crystal  symmetry  system  functional  remark  result
surface reaction TaNI4(a) → TaNI3(a) + I(a) on the N termination of ε-TaN(10-11)  -  -  rev-vdW-DF2  this method puts whole depositions too far uphill  ΔrE for separately adsorbed species -1.30 eV
Al2O3  R-3c  α-Al2O3 structure type, shear plane (01-12), shear direction [01-1-1], other σij = 0  HSE06 on r²SCAN geometries  on a coarse k-mesh that may miss the band edges  band gap at the r2SCAN maximum stress 5.76 eV
the Σ9 (552)/(-1-12)[1-10] asymmetric tilt grain boundary in CsCl-type RhAl  -  -  PBEsol + Landauer transport  the same calculation in r2SCAN missed its lab check on pure metals' clean boundaries  specific resistance (resistance × area) 3.70 fΩ m²; average electron reflection coefficient, incident from the (552) grain 61.0 %; average electron reflection coefficient, incident from the (-1-12) grain 62.0 %; Landauer conductance per unit area 0.1663 ×10¹⁵ S/m²
*N(CH3)2 → *CH3NCH2 + *H on Al3Ta(110) (Al-terminated)  -  -  harmonic transition-state theory on optB88-vdW//rev-vdW-DF2  the same calculation in rev-vdW-DF2 missed its lab check on barriers  lg(k_fwd/s⁻¹) at 200 °C 0.3; lg(k_fwd/s⁻¹) at 300 °C 2.6; lg(k_fwd/s⁻¹) at 400 °C 4.2; log10 of the site-normalized backward rate constant in s⁻¹ at unit coverages, 300 °C 10.2
hydrogenated amorphous silicon carbonitride (SiCN:H) with 39% H (modelled as Si36N22C28H54)  -  one HCl molecule  transition-state theory on r²SCAN on r²SCAN+rVV10 geometries  not checked against measurements; the glass is a bond-switching model; for the intact gas, which may also react with the glass; uncertain by an order of magnitude or more; a real film may be far more permeable; in some cells what the saddle joins is unconfirmed, or the top is approximate, as no saddle converged, or the gas reacts beyond the saddle, or one of the path's saddles is unconfirmed, so the barrier may be too low  log10 of the permeation coefficient in mol/(m·s·Pa) (low-pressure limit, 200 °C, median of 5 cells) -25.5; log10 of the permeation coefficient in mol/(m·s·Pa) (low-pressure limit, 400 °C, median of 5 cells) -22.4
Ca5Ge3  I4/mcm  r2SCAN-relaxed structure  GGA-PBEsol  the structure isn't fully relaxed  ⟨vF⟩ 2.12 ×10⁵ m/s
a-InGaZnO4 (low density, 4.75 g/cc)  -  96 O atoms, pristine, quenched model 1  HSE06 on r²SCAN geometries  such values missed their lab check; a learned potential made the glass  average magnitude of the ¹⁷O quadrupole coupling constant C_Q over all O atoms 4.43 MHz; average magnitude of C_Q(¹⁷O) for the 71 O atoms bonded to 3 metals 4.95 MHz; average magnitude of C_Q(¹⁷O) for the 25 O atoms bonded to 4 metals 2.97 MHz
first transition state for cleavage of the Si–O bond in the SiO2 cluster model Si(OH)3-OSiH3 by HF2⁻ in aqueous solution  -  1 further explicit water, etchant at 1 mol/L, associative path; at this point: Si-F forms  ωB97M-V/SMD//B3LYP-D4  -  Wiberg bond index (WBI) for the Si-O bond to the departing group 0.63; intrinsic atomic orbital partial charge on the central silicon atom 1.91 e; IAO charge on the leaving O -1.04 e; Wiberg bond order (WBO) of the forming silicon–fluorine bond 0.25
Ru at the Σ5 (310)[001] symmetric tilt grain boundary in fcc Cu  -  substituting for Cu, 1.24 solute atoms per nm²  GGA-PBEsol  the functionals differ on the solute's moment  magnetic moment of the Ru solute 0.00 Bohr magnetons
the reaction NH3* + Cl* → NH2* + HCl* on Mo(321)  -  -  rev-vdW-DF2  this method missed its lab check; the barrier may be too low, as DFT didn't follow the whole path  transition-state energy relative to the separately adsorbed reactants 2.23 eV
gas-phase EI fragmentation GeH2F + e⁻ → [GeH2]⁺ (ion–neutral complex) + F + 2e⁻  -  -  PBE0-D3(BJ)//ωB97X-D3(BJ)  not checked against measurements  thermodynamic threshold energy at 0 K 13.00 eV
freestanding HfO2 membrane with (001) faces and 6 cation layers, derived from the polar oIII polymorph (Pca2_1)  -  polar c direction, each 52 Å² 1×2 cell carrying 2 OH⁻ on its positive polar surface and as many H⁺ on its negative one, with 1 Si in place of Hf in the outermost cation plane on the negative side  r²SCAN+rVV10  not checked against measurements; includes a lasting rearrangement of the host  reaction energy for Si doping from alpha-cristobalite, expelling monoclinic-phase HfO2 -0.770 eV per Si